First-principles data

hexagonal cerous oxide, neutral interstitial copper atom (Cu_{i}), 30-site supercell, μ_Ce at the Ce-rich limit by SevenNet-0 (machine-learned potential) -> energy of formation 3.83 eV